When Si(100)-(2×1) with one NH$_{2}$ and one H on each dimer (NH$_{2}$ all on the same side of the row) and adsorbed ClF$_{3}$ (coverage 0.85 per nm², reacted: split into Cl (on Si) and 3 × F (on Si), 3 Cl-F bonds opened) is calculated with ωB97M-V//r2SCAN+rVV10 (remark: not checked against measurements; other products may be lower), the E$_{ads}$ for reactive adsorption from the gas phase (negative if exothermic) is -11.79 eV.

When H2S adsorbed on hydroxylated α-Al2O3(1-102), with 4.1 terminal OH and 4.1 bridging OH per nm² (coverage 0.82 per nm², reacted: split into SH (on Al) and H (on O), 1 S-H bond opened) is calculated with rev-vdW-DF2//r2SCAN+rVV10 (remark: not checked against measurements; other products may be lower), the E$_{ads}$ for reactive adsorption from the gas phase (negative if exothermic) is -1.40 eV.

We ran r2SCAN+rVV10 on the O$_{2}$/NiSi(010) adsorption system, bare substrate, Pnma axes with b < a and b < c (coverage 0.89 per nm², reacted: split into 2 × O (on Si), 1 O-O bond opened) (remark: not checked against measurements; the thin slab distorts; the surface is metastable, as it has a lower form; other products may be lower) and found that its E$_{ads}$ for reactive adsorption from the gas phase (negative if exothermic) is -7.51 eV.

When NF$_{3}$ on hydroxylated wurtzite ZnO (10$\bar{1}$0) with 3.0 on-top OH, 3.0 bridging OH and 3.0 co-adsorbed H$_{2}$O molecules per nm² (coverage 0.75 per nm², reacted: split into NO (with O from the surface, unbound), 2 × F (unbound) and F (on Zn), 3 F-N bonds opened) is calculated with rev-vdW-DF2//r2SCAN+rVV10 (remark: not checked against measurements; other products may be lower), the E$_{ads}$ for reactive adsorption from the gas phase (negative if exothermic) is -3.73 eV.

When acetic acid adsorbed on hydroxylated monoclinic HfO2(001), with 7.6 bridging OH per nm² (coverage 0.95 per nm², reacted: split into C2H3O2 (on Hf) and H (on O), 1 O-H bond opened) is calculated with HSE06-D3//r2SCAN+rVV10 (remark: not checked against measurements; other products may be lower), the E$_{ads}$ for reactive adsorption from the gas phase (negative if exothermic) is -1.70 eV.

We ran HSE06-D3//r2SCAN+rVV10 on SiF$_{2}$ on hydroxylated α-cristobalite SiO$_{2}$(101) with 4.9 Q3 silanols per nm² (coverage 0.61 per nm², reacted: SiOHF2 (with OH from the surface, on Si)) (remark: the same calculation in r2SCAN+rVV10 missed its lab check; other products may be lower) and found that its E$_{ads}$ for reactive adsorption from the gas phase (negative if exothermic) is -1.85 eV.

When Si2Cl6 adsorbed on W(110), with half a layer of O in threefold hollows (2×1) (coverage 0.88 per nm², reacted: split into Si2Cl4 (on O and W) and 2 × Cl (on W), 2 Si-Cl bonds opened) is calculated with r2SCAN+rVV10 (remark: not checked against measurements; other products may be lower), the E$_{ads}$ for reactive adsorption from the gas phase (negative if exothermic) is -2.77 eV.

We ran RPBE-D3//r2SCAN+rVV10 on Hf(NEt2)4 adsorbed on hydroxylated anatase TiO2(001), with 4.7 terminal OH per nm² (coverage 0.39 per nm², reacted: HfC16H41N4 (with H from the surface, unbound)) (remark: not checked against measurements; the real surface's reconstruction is left out; other products may be lower) and found that its E$_{ads}$ for reactive adsorption from the gas phase (negative if exothermic) is -2.26 eV.

We ran r2SCAN+rVV10 on butanal adsorbed on Ru(0001), with a full layer of H in fcc hollows (coverage 0.99 per nm², reacted: C4H9O (with H from the surface, on Ru)) (remark: not checked against measurements; other products may be lower) and found that its E$_{ads}$ for reactive adsorption from the gas phase (negative if exothermic) is -1.18 eV.

We ran RPBE on CH2 adsorbed on bare Rh(111) (coverage 1.01 per nm², reacted: split into CH (on Rh) and H (on Rh), 1 C-H bond opened) (remark: the same calculation in r2SCAN+rVV10 missed its lab check; other products may be lower) and found that its E$_{ads}$ for reactive adsorption from the gas phase (negative if exothermic) is -4.32 eV.

We ran r2SCAN+rVV10 on SiMe2(NMe2)2 adsorbed on bare Mo(110) (coverage 0.89 per nm², reacted: split into SiC5H15N2 (on Mo) and CH3 (on Mo), 1 Si-C bond opened) (remark: this method missed its lab check; other products may be lower) and found that its E$_{ads}$ for reactive adsorption from the gas phase (negative if exothermic) is -2.21 eV.

When TiN(111) with 1 ML NH on the next N sites and adsorbed COS (coverage 1.08 per nm², reacted: CHNSO (with NH from the surface, on Ti)) is calculated with r2SCAN+rVV10 (remark: not checked against measurements; an idealized termination; other products may be lower), the E$_{ads}$ for reactive adsorption from the gas phase (negative if exothermic) is -0.51 eV.

We ran vdW-DF2 on MoF$_{6}$/CoSi$_{2}$(111), clean surface, Si-Co-Si trilayer termination (coverage 0.91 per nm², reacted: split into MoF4 (on Co and Si) and 2 × F (on Si), 2 Mo-F bonds opened) (remark: not checked against measurements; other products may be lower) and found that its E$_{ads}$ for reactive adsorption from the gas phase (negative if exothermic) is -2.62 eV.

We ran r2SCAN+rVV10 on ClF$_{3}$/Ge(100)-p(2×2), clean surface with buckled dimers (coverage 0.78 per nm², reacted: split into Cl (on Ge) and 3 × F (on Ge), 3 Cl-F bonds opened) (remark: this method missed its lab check) and found that its E$_{ads}$ for reactive adsorption from the gas phase (negative if exothermic) is -11.26 eV.